First-principles data

DFT-PBEsol predicts that a (001)-oriented surface of Ti2TaGe6 in C222 (20.2 Å thin film) has a specific surface energy of 1.78 J m⁻².
CHGNet 0.3.0 (machine-learned potential) predicts that a (11-20)-oriented surface of Th2N2S in P-3m1 (15.9 Å thin film) has a specific surface energy of 0.68 J m⁻².
DFT-r2SCAN gives a (001)-oriented surface of Ag2GeS3 in P2_1/c (11.7 Å thin film) a specific surface energy of 0.18 J m⁻².
DFT-HSE06 predicts that a (100)-oriented surface of Ba2ThAg2Se5 in C2/m (19.0 Å thin film) has a specific surface energy of 0.46 J m⁻².
PET-OMat-S (machine-learned potential) gives a (110)-oriented surface of Pt2AuZn3 in P4/mmm (8.0 Å thin film) a specific surface energy of 1.21 J m⁻².
DFT-PBEsol gives the (101) surface of CaFe2Si2 in I4/mmm (3.6 Å film) a specific surface energy of 2.05 J m⁻².
DFT-r2SCAN gives the (001) surface of Zr5Te4 in I4/m (7.6 Å film) a specific surface energy of 1.18 J m⁻².
Stillinger-Weber (force field) gives a (100)-oriented surface of Hg2ZnTe3 in I-4m2 (11.2 Å thin film) a specific surface energy of 0.50 J m⁻².
LAK gives a (001)-oriented surface of monazite-type SrSeO4 (10.4 Å thin film) (remark: doubtful: it includes the strain energy of another functional's geometry) a specific surface energy of 0.49 J m⁻².
DFT-r2SCAN predicts that a (110)-oriented surface of TiNb in P4/mmm (12.1 Å thin film) has a specific surface energy of 2.13 J m⁻².
vdW-DF-cx predicts that a (010)-oriented surface of YHf5N6 in C2/m (4.8 Å thin film) (remark: doubtful: it includes the strain energy of another functional's geometry) has a specific surface energy of 3.66 J m⁻².
PET-OMat-S (machine-learned potential) predicts that a (11-20)-oriented surface of HfTaSi2C4 in P3m1 (6.5 Å thin film) has a specific surface energy of 1.63 J m⁻².
HSE12 predicts that a (101)-oriented surface of Ta5Mo4 in I4/mmm (12.1 Å thin film) (remark: doubtful: it includes the strain energy of another functional's geometry) has a specific surface energy of 3.35 J m⁻².
BLYP predicts that a (100)-oriented surface of Zn4O3S in I-42m (9.6 Å thin film) (remark: doubtful: it includes the strain energy of another functional's geometry) has a specific surface energy of 1.55 J m⁻².
DFT-PBEsol predicts that a (100)-oriented surface of Zn3Se2Te in I-4m2 (6.1 Å thin film) has a specific surface energy of 0.40 J m⁻².
DFT-r2SCAN predicts that the (10-10) surface of Mg4Rh2PtAu in R-3m (6.4 Å film) has a specific surface energy of 1.71 J m⁻².
DFT-PBEsol predicts that the (11-20) surface of BaTiSe3 in P3m1 (4.5 Å film) has a specific surface energy of 0.10 J m⁻².
DFT-PBEsol predicts that a (10-10)-oriented surface of Mg5Y in R32 (6.4 Å thin film) has a specific surface energy of 0.73 J m⁻².
HISS+SOC predicts that a (001)-oriented surface of Sr8N4O in F-43m (16.2 Å thin film) (remark: doubtful: it includes the strain energy of another functional's geometry) has a specific surface energy of 0.50 J m⁻².
r²SCAN+SOC predicts that a (100)-oriented surface of Ti2Pt2Pd in P4/mbm (3.6 Å thin film) (remark: doubtful: it includes the strain energy of another functional's geometry) has a specific surface energy of 1.95 J m⁻².
MACE-MPA-0 (machine-learned potential) gives a (010)-oriented surface of Au3In5Sn in Imm2 (13.9 Å thin film) a specific surface energy of 0.50 J m⁻².
SevenNet-l3i5 (machine-learned potential) predicts that a (110)-oriented surface of Y3Ru2Au in P4/mmm (7.2 Å thin film) has a specific surface energy of 0.91 J m⁻².
r²SCAN+SOC predicts that a (10-10)-oriented surface of TiPo in P6_3/mmc (9.7 Å thin film) (remark: doubtful: it includes the strain energy of another functional's geometry) has a specific surface energy of 0.46 J m⁻².
DFT-PBEsol gives the (010) surface of Mg2CdZnS4 in Cm (8.0 Å film) a specific surface energy of 0.49 J m⁻².
HISS predicts that a (110)-oriented surface of Rh3Cu7 in C2/m (7.0 Å thin film) (remark: doubtful: it includes the strain energy of another functional's geometry) has a specific surface energy of 1.78 J m⁻².
DFT-PBEsol predicts that a (100)-oriented surface of CaRh2Ge2 in P4/nmm (8.4 Å thin film) has a specific surface energy of 1.29 J m⁻².
rev-vdW-DF2 predicts that a (110)-oriented surface of Rh4Cu in I4/m (4.2 Å thin film) (remark: doubtful: it includes the strain energy of another functional's geometry) has a specific surface energy of 2.86 J m⁻².
r²SCAN+rVV10 gives the (11-20) surface of Ti4C2GeSn in P-6m2 (6.2 Å film) a specific surface energy of 2.54 J m⁻².
HSE12s predicts that a (10-10)-oriented surface of LaVN2 in P3_121 (11.2 Å thin film) (remark: doubtful: it includes the strain energy of another functional's geometry) has a specific surface energy of 0.66 J m⁻².
HISS predicts that a (11-20)-oriented surface of HfPdNiAl in P-6m2 (6.2 Å thin film) (remark: doubtful: it includes the strain energy of another functional's geometry) has a specific surface energy of 2.12 J m⁻².
DFT-PBEsol predicts that a (100)-oriented surface of Rb2CuAuCl2Br4 in I4/mmm (7.4 Å thin film) has a specific surface energy of 0.13 J m⁻².
EAM (force field) gives a (001)-oriented surface of HfGa2-type TiAl2 (18.1 Å thin film) a specific surface energy of 1.09 J m⁻².